RbAu3Si in R3 by MS0 -> theoretical energy gap between occupied and unoccupied states 0.148 eV
CuAg3Cl4 in I-42m, Pb on the Cu site, 1 in 4 by WC -> theoretical energy gap between occupied and unoccupied states 0.000 eV